{"compound": "the aqueous cleavage of the Si-O bond of SiF3-OSiH3 (a cluster model of SiO2) by water (helped by F⁻)", "system": "3 further explicit waters, etchant at 1 mol/L, associative path", "method": "LC-ωPBE-D3(BJ)/SMD//B3LYP-D4", "remark": "this method missed its lab check", "free energy of the adduct INT4 relative to the isolated reactants at 25 °C [kJ/mol]": -15.0, "G(fifth intermediate, adduct) − G(separated reactants) at 25 °C [kJ/mol]": 21.4, "Gibbs free energy of TS6 (Si-O bond cleavage) relative to the separated reactants at 25 °C [kJ/mol]": 27.3, "ΔG of the product complex vs. separated reactants (25 °C) [kJ/mol]": -9.0}
{"compound": "cubic yttria", "space_group": "No. 206", "system": "nitrogen on the oxygen site, charge +3, spin 1, about C1 symmetry, nucleus: Y with 5 O at 2.12 to 2.28 Å and 1 N at 2.68 Å, 2.68 Å from the atom with the most spin", "method": "DD-PBE0 on HSE06 geometries", "remark": "this charge is never the stable one; the isotropic part lacks core polarization", "isotropic hyperfine constant a of yttrium-89 [MHz]": -1.91, "⁸⁹Y uniaxial hyperfine constant (A∥ − a_iso)/2 [MHz]": -1.09}
{"compound": "reaction RhCp(CO)2* → Rh(CO)2* + (Cp)* on Rh(111) precovered with 12.7 H per nm²", "system": "supercell area of 1.57 nm²", "method": "RPBE//rev-vdW-DF2", "remark": "DFT didn't follow the whole path; the clean surface's value is doubtful; it binds differently on the clean surface", "coverage-induced shift of the transition-state energy from its clean-surface value, both relative to the gas phase [eV]": 0.99}
{"compound": "MeSH adsorbed on β-Si3N4(0001) with 6.0 NH2 and 6.0 NH per nm²", "system": "undissociated, 0.67 molecules/nm²", "method": "r2SCAN+rVV10", "min. nonbonded d(S···H), S in adsorbate, H in surface [Å]": 2.87, "largest change in S-C bond length on adsorption [Å]": 0.002, "largest change in C-H bond length on adsorption [Å]": 0.001, "largest change in S-H bond length on adsorption [Å]": 0.001}
{"compound": "P21/c ZrO₂ with 3.12% of the cations replaced by Lu and 3.12% by Ta", "system": "relaxed lattice parameters and positions (zero stress), one Zr₃₀LuTaO₆₄ SQS, no configurational averaging", "method": "r2SCAN+rVV10", "effective coordination number (ECN) of O": 3.4, "mean bond length at O sites [Å]": 2.140}
{"compound": "gas-phase reaction Sn(NEtMe)4 + H2S → Sn(NEtMe)3(SH) + HNEtMe", "method": "PBE0-D3(BJ)", "remark": "not checked against measurements", "reaction enthalpy at 298 K [kJ/mol]": -72.8, "molar reaction entropy Δ_rS_m at 298 K and 1 bar [J/(mol K)]": 34}
{"compound": "rutile TiO₂–HfO₂ with (001) superlattice ordering", "system": "7 and 1 cation planes in turn, stress-free, space group Pmna, the ideal rutile cell's axes a ≤ b", "method": "r2SCAN+rVV10", "remark": "not checked against measurements", "a-axis lattice constant [Å]": 4.619, "b-axis length [Å]": 4.619, "c [Å]": 2.988, "unit-cell volume per formula unit (V/Z) [Å³]": 31.87, "maximum lattice angle deviation from 90° [degrees]": 0.5}
{"compound": "single W atom on freestanding pristine monolayer HfSe₂ in the 1T phase", "method": "RPBE on r2SCAN+rVV10 geometries", "remark": "the same calculation in r2SCAN+rVV10 missed its lab check; may not be converged", "binding energy at the global-minimum site with respect to the free atom, positive if bound [eV]": 3.84, "ΔETS for atom permeation, referenced to the gas-phase atom [eV]": -2.47}
{"compound": "bare TiN(100) slab", "system": "reaction MoCl5 → MoCl4* + Cl* at a full inhibitor layer of trimethoxy(phenyl)silane (bound by SiPh(OMe)3 → SiC8H11O2* + CH3O*; 1.1 per nm²), 10 Pa gas pressure, 1.78 nm² cell", "method": "transition-state theory on rev-vdW-DF2//r2SCAN+rVV10", "remark": "not checked against measurements; its electronic state is in doubt; the product can fall back, so it assumes a further step that takes 1 s; with estimated vibrations", "log10 of the net rate per site in s⁻¹ at 250 °C, for this reaction in the absence of competing ones": -3.4, "log10 of the net rate per site in s⁻¹ at 400 °C, for this reaction in the absence of competing ones": -2.5, "log10 of the net rate per site in s⁻¹ at 550 °C, for this reaction in the absence of competing ones": -2.0}
{"compound": "tetragonal perovskite BTO", "system": "ruthenium on the barium site", "method": "HSE06", "remark": "the perfect host is probably unstable at 0 K; a charge may not be stable; a further charge may be stable; the carriers may be the host's own", "upper limit of the stable charge-state range [e]": 6}
{"compound": "splitting of adsorbed Ta(NH₃)Cl₅ into adsorbed Ta(NH₂)Cl₅ and one hydrogen adatom on the nitrogen-terminated (101̄1) plane of epsilon-phase TaN", "method": "optB88-vdW//rev-vdW-DF2", "remark": "this method puts whole depositions too far uphill", "energy change of the surface reaction, each species adsorbed on its own [eV]": 0.32}
{"compound": "S substituting for Ru at the Σ3 (112)[11̄0] symmetric tilt grain boundary in CsCl-type RuAl", "system": "boundary loaded with 1.15 solute atoms per nm²", "method": "r2SCAN", "remark": "not checked against measurements", "E_seg (best site, relative to the matching site in bulk RuAl, negative if bound) [eV]": -0.97}
{"compound": "the reaction CH3CH2CH2CH3* → CH3CH2CH2CH2* + H* on Si-terminated CoSi2(111)", "method": "harmonic transition-state theory on r2SCAN+rVV10//rev-vdW-DF2", "remark": "the same calculation in rev-vdW-DF2 missed its lab check on barriers", "log10 of the forward rate coefficient in s⁻¹ at 200 °C": 1.2, "log10 of the forward rate coefficient in s⁻¹ at 300 °C": 3.0, "log10 of the forward rate coefficient in s⁻¹ at 400 °C": 4.3, "log10 of the backward rate constant in site⁻¹ s⁻¹ at 300 °C and unit coverages": 0.7, "log10 γ at 300 °C, γ = reaction probability per gas-surface collision": -9.6}
{"compound": "Si2ON2", "space_group": "Cmc21", "system": "Ce on Si's site, with the pure elements as reservoirs", "method": "rev-vdW-DF2 with HSE06 band edges", "remark": "not converged with the cell's size; not checked against measurements", "defect formation energy at mid-gap [eV]": 1.98, "lowest-formation-energy charge state at midgap [e]": 0.00}
{"compound": "(0001) face of wurtzite-structure ZnO after hydroxylation, carrying 5.6 OH bridges per nm²", "system": "surface O atom (bonded to H and Zn, and to Ga of the adsorbate; 0.5 Å above the adsorbate-free surface's top heavy atom) beside the adsorbed product of the step O-GaEt2* + H2O → O-GaEt(OH)* + C2H6 (earlier: GaEt3 binds at O-H and loses Et as C2H6), coverage 0.92 × 10¹⁴ cm⁻²", "method": "PBEsol ΔSCF on r2SCAN+rVV10 geometries", "remark": "its lab check passed, but had no case like this; the slab has an unscreened polarization field; the slab's own field lowers the top's lines by roughly 0.2 eV against the substrate's; the product may have lower forms", "O 1s XPS binding energy referred to the vacuum level of the surface before adsorption and calibrated to a single measured peak [eV]": 534.86, "O 1s CLS relative to the substrate component [eV]": 1.34}
{"compound": "W at the [11̄0] Σ11 (332) symmetric tilt grain boundary in bcc Mo", "system": "Γ = 1/0.93 atoms/nm²", "method": "PBEsol", "remark": "only its sign in r2SCAN was checked against measurements", "Rice-Wang change in work of separation per solute atom, solute at its most stable site on either fracture surface (negative if embrittling) [eV]": 0.00}